hafnium(IV) silicate (Cmmm) | AM05 | lowest optical phonon at the zone centre (negative if imaginary): 147.1 cm⁻¹
Sr2CaO3 (P-3m1) | GGA-PBE | lowest optical phonon at the zone centre (negative if imaginary): 93.72 cm⁻¹ | mean electronic relative permittivity: 3.816 | long-wavelength refractive index (mean over directions): 1.953 | birefringence (extraordinary less ordinary index): 0.001
germanium(II) selenide, two-dimensional crystal, under an in-plane biaxial strain of +2% | LDA | lowest optical phonon at the zone centre (negative if imaginary): 70.98 cm⁻¹
In₂SeS (P3m1), 6 GPa | PET-OMAD-S+D3(BJ) (machine-learned potential) | lowest optical phonon at the zone centre (negative if imaginary): 24.92 cm⁻¹
K₂CuMnF₆ (Fm-3m) | MACE-MPA-0 (machine-learned potential) | lowest optical phonon at the zone centre (negative if imaginary): 30.40 cm⁻¹
Li₄AsH (I4₁/a), uniaxial [001] strain of -2.25% | r²SCAN+D3(BJ)-ATM | lowest optical phonon at the zone centre (negative if imaginary): 92.34 cm⁻¹ | mean electronic relative permittivity: 6.154 | long-wavelength refractive index (mean over directions): 2.481
CSiO₄ (Cmmm) | SevenNet-l3i5 (machine-learned potential) | lowest optical phonon at the zone centre (negative if imaginary): -124.8 cm⁻¹
GaLuO₃ (Imm2) | GGA-PBE | lowest optical phonon at the zone centre (negative if imaginary): -124.9 cm⁻¹
Cu₄NH (P-43m), +1.2% biaxial strain parallel to (001) | GGA-PBEsol | lowest optical phonon at the zone centre (negative if imaginary): 49.82 cm⁻¹
CuAu-ordered Ga₂PAs, -3% biaxial strain parallel to (001) | GGA-PBE | lowest optical phonon at the zone centre (negative if imaginary): 81.61 cm⁻¹
hcp yttrium (P6₃/mmc), uniaxial [11-20] strain of -0.75% | MEAM (force field) | lowest optical phonon at the zone centre (negative if imaginary): 97.12 cm⁻¹
HgZnSSe (P3m1) | r²SCAN | lowest optical phonon at the zone centre (negative if imaginary): 16.96 cm⁻¹
tantalum(IV) selenide, two-dimensional crystal | GGA-PBE | lowest optical phonon at the zone centre (negative if imaginary): 131.0 cm⁻¹
Fe3CoNi (R3m) | MACE-MPA-0 (machine-learned potential) | lowest optical phonon at the zone centre (negative if imaginary): 54.88 cm⁻¹
FePtCo6 (P4/mmm) | SevenNet-l3i5 (machine-learned potential) | lowest optical phonon at the zone centre (negative if imaginary): 68.82 cm⁻¹
Mg₄SSe₂Te (P3m1) | PET-MAD-S 1.6 (machine-learned potential) | lowest optical phonon at the zone centre (negative if imaginary): 38.99 cm⁻¹
rock-salt caesium iodide, +3% biaxial strain parallel to (001) | MACE-MPA-0 (machine-learned potential) | lowest optical phonon at the zone centre (negative if imaginary): 49.95 cm⁻¹
NbTa (P4/mmm) | AM05 | lowest optical phonon at the zone centre (negative if imaginary): 120.4 cm⁻¹
2H-WSSe, +1% biaxial strain parallel to (0001) | rev-vdW-DF2 | lowest optical phonon at the zone centre (negative if imaginary): 24.06 cm⁻¹
Ba₂ZrPbO₆ (Fm-3m) | optB88-vdW | lowest optical phonon at the zone centre (negative if imaginary): -102.1 cm⁻¹
MgSiO3 (Imm2) | rigid-ion Morse (force field) | lowest optical phonon at the zone centre (negative if imaginary): -107.8 cm⁻¹
Ag₂NiGeO₄ (Pmm2) | PET-OMat-S (machine-learned potential) (remark: doubtful: it relaxed to a cell whose proportions differ from the given one's by over 8%) | lowest optical phonon at the zone centre (negative if imaginary): 38.41 cm⁻¹
Co₃Au (Pm-3m) | PET-OMat-S (machine-learned potential) | lowest optical phonon at the zone centre (negative if imaginary): 94.61 cm⁻¹
RuNiSi₄ (R-3m) | MACE-MPA-0 (machine-learned potential) | lowest optical phonon at the zone centre (negative if imaginary): 59.26 cm⁻¹
Ge7Si3 (R3m) | GGA-PBEsol | lowest optical phonon at the zone centre (negative if imaginary): 46.97 cm⁻¹
InAlO3 (R3c), +2.25% biaxial strain in the (0001) plane, other dimensions held | GGA-PBEsol | lowest optical phonon at the zone centre (negative if imaginary): 138.3 cm⁻¹
IrSn₂ (Fm-3m), 2 GPa | PET-OMat-S (machine-learned potential) | lowest optical phonon at the zone centre (negative if imaginary): 141.2 cm⁻¹
BaCaZr2O6 (P4/mmm) | MACE-MPA-0 (machine-learned potential) | lowest optical phonon at the zone centre (negative if imaginary): -140.4 cm⁻¹
Ni2PCl (P-4m2), +3% biaxial strain in the (001) plane | GGA-PBE | lowest optical phonon at the zone centre (negative if imaginary): 110.5 cm⁻¹
CaSrF₂I₂ (R-3m) | PET-MAD-S 1.6+D3(BJ) (machine-learned potential) | lowest optical phonon at the zone centre (negative if imaginary): 17.57 cm⁻¹
WMoO₆ (P4mm), +0.75% biaxial strain parallel to (001) | GGA-PBE (remark: doubtful) | lowest optical phonon at the zone centre (negative if imaginary): -391.5 cm⁻¹
Al₂B₂N₂AsP (P-6m2), [11-20], [0001] shear strain component = +2.4% | PBE+D3(BJ) | lowest optical phonon at the zone centre (negative if imaginary): -101.2 cm⁻¹